Calculated properties

| crystal | symmetry | case | theory | remark | result |
|---|---|---|---|---|---|
| Ga₃Al₃N₅As | Cm, monoclinic | +2% biaxial strain in the (001) plane, other dimensions held | DFT-r2SCAN | - | average DOS within approximately ±0.4 eV of the Fermi level 0.037 states/eV per atom |
| Ni₃Ru₄ | C2/m, monoclinic | - | WC | - | average DOS within approximately ±0.2 eV of the Fermi level 1.135 states/eV per atom |
| FeCo₃ | Pmmm, orthorhombic | +1% uniaxial strain along [010] | DFT-PBEsol | - | magnetic moment per atom 1.80 Bohr magnetons per atom |
| Tl₃ZnCl₅ | I4/mcm, tetragonal | - | PET-OMat-S (machine-learned potential) | without LO-TO splitting | maximum zone-center phonon frequency (no LO-TO splitting) 277 cm^-1 |